| compound | system | theory | remark | gas-phase electronic part of the Gibbs energy barrier at 25 °C [kJ/mol] | continuum solvation part of the Gibbs energy barrier at 25 °C [kJ/mol] | zero-point part of the Gibbs energy barrier at 25 °C [kJ/mol] | thermal enthalpy part of the Gibbs energy barrier at 25 °C [kJ/mol] | entropic (-TΔS) part of the Gibbs energy barrier at 25 °C [kJ/mol] |
|---|---|---|---|---|---|---|---|---|
| the aqueous cleavage of the Zr-N bond of Zr(OH)3-NHZr(OH)3 (a cluster model of the oxidised surface of a nitride of Zr) by H3PO4 | 3 further explicit waters, etchant at 1 mol/L, a path on which the metal first binds the new group | ωB97M-V/SMD//B3LYP-D4 | this method missed its lab check; rough, as its top isn't a saddle; the metal has fewer neighbors than in many solids, so may react far more easily than its film; the metal may hold too few waters; ωB97M-V's barriers on metals are below measured ones; forms with a further bridge, which can be much lower, were left out | 102.2 | -37.7 | -5.6 | -1.7 | 4.8 |
| aqueous Si–N cleavage of the Si(NH2)3-NHSiF3 cluster model of SiN_x with water as the reactant and H3PO4 as the promoter | 3 further explicit waters, etchant at 1 mol/L, associative path | ωB97M-V/SMD//B3LYP-D4 | this method missed its lab check; probably overstates the barrier, as another protonated group would leave first; ωB97M-V's Si-N barriers are far below those from measured etch rates | 207.4 | -67.8 | -17.8 | 1.8 | -5.7 |